Calculated properties

We ran PBEsol+U on MgSeO4 (Cmcm) and found that its theoretical bandgap energy is 2.32 eV.

When unstrained BN (phase not stated) is measured, the static permittivity is 7.1 (298 K, from infrared measurement). When w-BN (#186) (-3% axial strain in the [0001] direction) is calculated with LDA, the static k value is 6.5.

We ran r2SCAN on hexagonal RbPb2PBr2 (#187) (remark: without LO-TO splitting) and found that its ω_max(Γ) is 219 1/cm.

When rhombohedral CsNaF2 (#166) ((0001) plane strained biaxially by +1.5%) is calculated with revPBE, the mean atomic volume is 22.1 Å³ per atom.

When W3Re (Pm-3n) (-3% biaxial strain in the (001) plane) is calculated with SevenNet-l3i5 (machine-learned potential), the mean atomic volume is 15.5 Å³ per atom.

When orthorhombic La3TaO7 (#20) is calculated with PBEsol, the mean atomic volume is 14.9 Å³ per atom.

When orthorhombic HfZrGe2N4 (#25) is calculated with PBEsol (remark: doubtful), the electronic density of states near the Fermi level (within about 0.2 eV) is 0.287 states/eV per atom.

As measured, TiC (Fm-3m) has a bulk modulus of 242.2 GPa (NaCl structure, from elastic constants). When rock-salt TiC (#225) is calculated with GFN1-xTB (tight binding), the K0 is 273 GPa.